First-principles data

Compound; Space group; System; Functional; Remark; Result
4H-SiC; P63mc, #186; (Al_Si–Mg_Si) defect complex, 4H polytype, charge -1, spin 1, on the hexagonal site of Si and the quasi-cubic site of Si, about Cs symmetry, nucleus: C with 2 Si at 1.82 to 1.83 Å, 1 Al at 1.96 Å and 1 Mg at 2.13 Å, with the most spin; HSE; -; "isotropic HFCC for ¹³C 21.2 MHz; anisotropic ¹³C HFC A_aniso (A∥ = A_iso + 2A_aniso) 26.3 MHz; Voronoi spin population of the atom 0.584 electrons; l = 0 projected spin population in the atom's PAW sphere 0.016 electrons; p-orbital spin population in the atom's PAW sphere 0.310 electrons"
C; Fd-3m; S on C's site next to S on C's site, charge +1, spin 1/2, about C2h symmetry, nucleus: C with 4 C at 1.52 to 1.55 Å, 3.91 Å from the atom with the most spin, mean of 4 alike; r2SCAN on HSE06 geometries; in a test radical the isotropic part was over 25% off the all-electron value; "isotropic HFCC for ¹³C 7.19 MHz; anisotropic ¹³C HFC A_aniso (A∥ = A_iso + 2A_aniso) 0.72 MHz"